CCHCHCHCCHCHC* → CCHCHCHC* + CHCHC* on Rh(111) precovered with 3.0 I atoms/nm², slab cell with a surface area of 1.01 nm²
functional: optB88-vdW//rev-vdW-DF2
remark: the same calculation in rev-vdW-DF2 missed its lab check on clean surfaces' barriers
transition-state energy relative to the adsorbed reactant: 1.11 eV
reverse activation barrier from the separately adsorbed products: 1.48 eV
change in apparent activation energy relative to the clean surface, both measured from the gas phase: 0.61 eV

reaction Ru(Me-amd)2(CO)* → Ru(Me-amd)(CO)* + Me-amd* on Ru(10-15), Me-amd: N,N'-dimethylacetamidinate
functional: r2SCAN+rVV10//rev-vdW-DF2
remark: the same calculation in rev-vdW-DF2 missed its lab check; the barrier may be too low, as DFT didn't follow the whole path
transition-state energy relative to the adsorbed reactant: 0.02 eV

bond scission of adsorbed MoCl<sub>2</sub> that gives MoCl* and Cl* on molybdenum (110)
functional: rev-vdW-DF2
remark: this method missed its lab check
transition-state energy relative to the adsorbed reactant: 0.38 eV